Calculated properties

With PBEsol, we obtain for ZnO with 8.33% cation-site Ca doping in the layered-hexagonal (h-BN-type) phase, layers held planar (relaxed lattice parameters and positions (zero stress), one Zn44Ca4O48 SQS, no configurational averaging) (remark: not checked against measurements) a relative energy (wurtzite phase = 0) of 104.4 meV per formula unit.

With PBE0-D3(BJ)//ωB97X-D3(BJ), we obtain for the capture of a free electron by vapor-phase GeH2(PH3) with dissociation to GeH2⁻ + PH3 (remark: not checked against measurements) a 0 K thermochemical limit for the reaction of -0.17 eV.

Calculations on MoO2Cl2 adsorbed on the clean α-MoO3(010) surface (molecularly adsorbed at 0.77 per nm²) with rev-vdW-DF2//r2SCAN+rVV10 (remark: not checked against measurements) yield a binding energy to the surface (negative if bound) of -0.34 eV.

Calculations on the reaction MoO2Cl2 → MoO2Cl* + Cl* (dissociative adsorption) on clean anatase TiO2(101) surface (periodic surface cell, 1.16 nm²) with ωB97M-V//r2SCAN+rVV10 (remark: r2SCAN+rVV10 missed its lab check on barriers; a lower path may exist) yield an activation barrier relative to the adsorbed state of 0.35 eV, an ETS relative to separated reactants of -1.17 eV, an energy barrier of the reverse step of 0.56 eV and a maximum uphill energy along the reaction pathway, from any state to any later one of 0.35 eV.